DFT results

According to r²SCAN with spin-orbit coupling, SrPbW2O8 (#82) has a VB-edge spin splitting Δ_v from r2SCAN of 51 meV, a conduction-band-edge spin splitting calculated with r²SCAN of 124 meV and a valley splitting at the valence band maximum (r2SCAN) of 51 meV.
At the r²SCAN with spin-orbit coupling level, Pb2Ac2O7 (#227) shows a VB-edge spin splitting Δ_v from r2SCAN of 0.000 meV, a r2SCAN k-linear spin-splitting coefficient at the VBM of 0.00 eV Å, a Rashba character of the spin texture around the valence band maximum in r²SCAN of 0.00 %, a conduction-band-edge spin splitting calculated with r²SCAN of 0.000 meV and a r2SCAN k-linear spin-splitting coefficient at the CBM of 0.00 eV Å.
At the r²SCAN with spin-orbit coupling level, Ca5Ag12CdTe12 (P-31m) shows a VB-edge spin splitting Δ_v from r2SCAN of 0.000 meV, a r2SCAN k-linear spin-splitting coefficient at the VBM of 0.00 eV Å, a Rashba character of the spin texture around the valence band maximum in r²SCAN of 0.00 %, a conduction-band-edge spin splitting calculated with r²SCAN of 0.000 meV and a r2SCAN k-linear spin-splitting coefficient at the CBM of 0.00 eV Å.
According to r²SCAN with spin-orbit coupling, Hg2GeTe4 (#82) has a VB-edge spin splitting Δ_v from r2SCAN of 8 meV, a r2SCAN k-linear spin-splitting coefficient at the VBM of 0.76 eV Å, a Rashba character of the spin texture around the valence band maximum in r²SCAN of 0.00 %, a conduction-band-edge spin splitting calculated with r²SCAN of 2 meV and a r2SCAN k-linear spin-splitting coefficient at the CBM of 0.46 eV Å.
According to r²SCAN with spin-orbit coupling, α-bismuth triborate has a VB-edge spin splitting Δ_v from r2SCAN of 49 meV, a r2SCAN k-linear spin-splitting coefficient at the VBM of 0.37 eV Å, a Rashba character of the spin texture around the valence band maximum in r²SCAN of 26 %, a fraction of the valence-band-edge spin texture along a single axis (r2SCAN) of 100 % and an overall single-axis fraction of the VBM spin texture (r2SCAN) of 100 %.
According to r²SCAN with spin-orbit coupling, Cd10P2O4S9F4 (#82) has a VB-edge spin splitting Δ_v from r2SCAN of 0.000 meV, a r2SCAN k-linear spin-splitting coefficient at the VBM of 0.07 eV Å, a Rashba character of the spin texture around the valence band maximum in r²SCAN of 0.00 %, a conduction-band-edge spin splitting calculated with r²SCAN of 0.000 meV and a r2SCAN k-linear spin-splitting coefficient at the CBM of 0.02 eV Å.
At the r²SCAN with spin-orbit coupling level, Ag15Pd2Ir15S32 (Pm) shows a VB-edge spin splitting Δ_v from r2SCAN of 11 meV, a conduction-band-edge spin splitting calculated with r²SCAN of 1 meV, a r2SCAN k-linear spin-splitting coefficient at the CBM of 0.02 eV Å, a proportion of Rashba-type spin texture at the CB edge calculated with r²SCAN of 0.00 % and a valley splitting at the valence band maximum (r2SCAN) of 0.000 meV.
According to r²SCAN with spin-orbit coupling, Ag2Hg4Ni3F30 (R-3) has a VB-edge spin splitting Δ_v from r2SCAN of 0.000 meV, a r2SCAN k-linear spin-splitting coefficient at the VBM of 0.00 eV Å, a Rashba character of the spin texture around the valence band maximum in r²SCAN of 0.00 %, a conduction-band-edge spin splitting calculated with r²SCAN of 0.000 meV and a r2SCAN k-linear spin-splitting coefficient at the CBM of 0.00 eV Å.